r2SCAN gives MgHfCoIr (F-43m) a reflectance (λ = 450 nm) of 42 %, a reflectance (λ = 550 nm) of 51 %, a reflectance (λ = 633 nm) of 48 % and a reflectance (λ = 650 nm) of 49 %.
r2SCAN predicts that Y5MgZn6 (Immm) has a reflectance (λ = 450 nm) of 53 %, a reflectance (λ = 550 nm) of 49 %, a reflectance (λ = 633 nm) of 50 % and a reflectance (λ = 650 nm) of 50 %.
r2SCAN predicts that Y5In4Ga (P4/mmm) has a reflectance (λ = 450 nm) of 62 %, a reflectance (λ = 550 nm) of 60 %, a reflectance (λ = 633 nm) of 60 % and a reflectance (λ = 650 nm) of 60 %.
r2SCAN predicts that Nb2CrB2 (P4/mbm) has a reflectance (λ = 450 nm) of 51 %, a reflectance (λ = 550 nm) of 55 %, a reflectance (λ = 633 nm) of 55 % and a reflectance (λ = 650 nm) of 55 %.